First-principles data

NbWSi4 in C2/m, No. 12
functional: r2SCAN meta-GGA
minimum first-shell coordination distance d_min of Si: 2.628 Å
longest Si–neighbour distance in the first coordination sphere: 2.696 Å

LaLuV2O8 in I-4m2
functional: DFT (PBEsol)
calculated density: 5.508 g/cc
mean nearest-neighbour (NN) spacing: 1.817 Å
lattice parameter a: 7.202 Å
length of lattice vector c: 6.320 Å
Lu-site bond length averaged over the 8 nearest neighbours: 2.340 Å

ZrSnS2Se2, isolated sheet
functional: DFT (PBE)
work function φ: 5.95 eV

tungstia in Cmcm, No. 63, +1.5% shear strain between [001] and [100]
functional: r2SCAN meta-GGA
min. optical phonon freq. at Γ (imag. as negative): 71.61 cm^-1

La2MnCoSi2 in P-4m2, No. 115
functional: MACE-MPA-0 (machine-learned potential)
min. optical phonon freq. at Γ (imag. as negative): 74.11 cm^-1

Al2Ge4O11 in P-1, No. 2, -1% uniaxial strain along [010]
functional: r2SCAN+D3(BJ)
lattice parameter a: 5.285 Å
b-axis lattice constant: 5.246 Å
length of lattice vector c: 9.466 Å
calculated density: 3.795 g/cc
mean nearest-neighbour (NN) spacing: 1.736 Å
minimum first-shell coordination distance d_min of O: 1.684 Å

orthorhombic lithium magnesium nitride, -3% biaxial strain in the (100) plane
functional: DFT (PBEsol)
strain-induced change in total energy: 14.41 meV/atom
⟨σ∥⟩ (tension positive): -7.528 GPa

SnPtTe4, isolated sheet, +2.4% biaxial strain in its plane
functional: HSE03
IP: 5.19 eV

tin(IV) oxide in P6_222, No. 180
functional: HSE06 hybrid DFT
computed Eg^dir: 3.770 eV
experiment: SnO2 (P42/mnm): band gap = 3.5 eV (n-type electrode)

NiCuAl2 in P4/mmm, No. 123, -1.5% biaxial strain in the (110) plane
functional: DFT (PBE)
density of states N(E) averaged over approximately EF ± 0.2 eV: 0.228 states/eV per atom
Fermi velocity averaged over the Fermi surface: 9.248 10⁵ m/s
strain-induced change in total energy: 5.103 meV/atom
⟨σ∥⟩ (tension positive): -4.420 GPa

La3NbO7 in Cmcm, No. 63, -2.4% biaxial strain in the (001) plane
functional: r2SCAN meta-GGA
longest Nb–neighbour distance in the first coordination sphere: 2.032 Å
strain perpendicular to the (001) plane: 1.769 %

WMoN2 in P-3m1, +2% biaxial strain in the (10-10) plane
functional: DFT (PBE)
density of states N(E) averaged over approximately EF ± 0.2 eV: 0.469 states/eV per atom
Fermi velocity averaged over the Fermi surface: 7.016 10⁵ m/s

In2NAs in P-4m2, No. 115
functional: DFT (PBEsol)
density of states N(E) averaged over approximately EF ± 0.2 eV: 0.160 states/eV per atom
Fermi velocity averaged over the Fermi surface: 2.940 10⁵ m/s
GH: 26.14 GPa
VRH-averaged elastic modulus E: 70.96 GPa
elastic tensor component C11: 117.2 GPa
elastic tensor component C12: 64.48 GPa

ZrWC in P3m1, -2.25% biaxial strain in the (11-20) plane, other dimensions held
functional: DFT (PBE)
density of states N(E) averaged over approximately EF ± 0.2 eV: 0.557 states/eV per atom
Fermi velocity averaged over the Fermi surface: 2.252 10⁵ m/s
strain-induced change in total energy: 26.21 meV/atom
⟨σ∥⟩ (tension positive): -13.08 GPa

RbN2 in I4/mmm, No. 139, -0.75% biaxial strain in the (100) plane
functional: DFT-LDA
remark: without LO-TO splitting
highest Γ-point phonon frequency: 1957 cm^-1

Ti2Co2Cd in P4/mbm, No. 127
functional: DFT (PBE)
largest local magnetic moment (spin contribution): 0.000 μ_B

CdSnSeTe in Pmm2, No. 25
functional: DFT-LDA
density of states N(E) averaged over approximately EF ± 0.2 eV: 0.144 states/eV per atom
GH: 20.97 GPa
VRH-averaged elastic modulus E: 54.05 GPa

HgTe in F-43m
functional: r2SCAN meta-GGA
calculated density: 7.658 g/cc
mean nearest-neighbour (NN) spacing: 2.848 Å
lattice parameter a: 6.578 Å
Te-site bond length averaged over the 4 nearest neighbours: 2.848 Å
experiment: density = 8.12 g/cm³ (zincblende, 300 K), a = 6.463 Å (zincblende, 300 K)

NiZnSn2 in P-3m1, No. 164
functional: DFT-LDA
elastic Debye temperature θD: 285.9 K

YSc2InN4 in I4/mmm
functional: DFT (PBEsol)
bulk modulus B0: 190 GPa

layered lithium chromite
functional: DFT (PBEsol)
remark: not the ground state
magnetic moment per atom: 0.75 μB per atom

Li2BiNbO6 in Amm2, +1.5% uniaxial strain along [010]
functional: DFT (PBEsol)
volume: 15.3 Å^3/atom

V2SiC in P4/mmm
functional: DFT (PBE)
bulk modulus B0: 188 GPa

Ba3SrTa2O9 in P-3m1, +0.8% biaxial strain in the (11-20) plane
functional: PET-MAD-S 1.6 (machine-learned potential)
strain-induced change in total energy: 1.051 meV/atom
⟨σ∥⟩ (tension positive): 1.338 GPa